Calculated properties

DFT-PBEsol run on HfZrRuN3 in P-3m1 finished: electronic density of states near the Fermi level (within about 0.4 eV) = 0.223 states/eV per atom
DFT-PBEsol run on L10 iron palladium in P4/mmm, no. 123, spin polarization neglected finished: electronic density of states near the Fermi level (within about 0.4 eV) = 2.188 states/eV per atom, E − EFM (reference started ferromagnetic) = 723.2 meV per Fe atom
DFT-PBEsol run on MnPBr in Pca21, no. 29, spin polarization neglected (remark: doubtful) finished: electronic density of states near the Fermi level (within about 0.4 eV) = 1.246 states/eV per atom
DFT-PBE run on Cr4NiMgO8 in F-43m, no. 216, (111) biaxial strain, ε = +1.2% (remark: doubtful) finished: electronic density of states near the Fermi level (within about 0.4 eV) = 0.591 states/eV per atom, near-EF spin polarization = 19.67 %